Calculations on Ta3TiC4 [Pmmm] with PBE yield a lattice parameter a of 3.144 Å, a lattice parameter b of 4.452 Å and a length of lattice vector c of 6.284 Å.
Calculations on Pd5Pt3Ge4Si4 [Cm] with PET-OMAD-S (machine-learned potential) yield a cell volume per atom of 15 Å^3/atom.
Calculations on a sheet of NbWS4 with PBEsol yield a formation energy per atom of -1.0 eV per atom.
Calculations on the (001) surface of ZrNb [P21/m] (22.6 Å film) with PBEsol yield a surface energy σ of 1.8 J/m2.
With rSCAN, we obtain for the Au-Ag-In-Bi compound AuAg9InBi [Amm2, No. 38] (remark: doubtful: it includes the strain energy of another functional's geometry) a ΔE_mix vs. Cmmm AuAg9In2 and Cmmm AuAg9Bi2 of 3.228 meV per atom.
With r2SCAN, we obtain for a neutral S vacancy defect (Vac(S)) in cobalt nickel sulfide CoNi2S4 [I41/amd, No. 141] (28-atom supercell) (remark: doubtful: the average over energy may be far from the value at the Fermi level itself, and can even change the other way) a D(E) averaged from about 0.4 eV below to about 0.4 eV above EF of 0.501 states/eV per atom.
Calculations on SnGe2N4 [P21/m] with PBE yield a formation energy per atom of 0.1 eV per atom.
Calculations on the zirconium titanium silicide ZrTiSi2 [Pmn21, No. 31] with PBEsol yield a lattice parameter a of 3.699 Å, a lattice parameter b of 6.697 Å, a length of lattice vector c of 5.138 Å, a calculated density of 5.095 g/cm^3, an average distance from each atom to its closest neighbor of 2.524 Å and a minimum interatomic distance of 2.425 Å.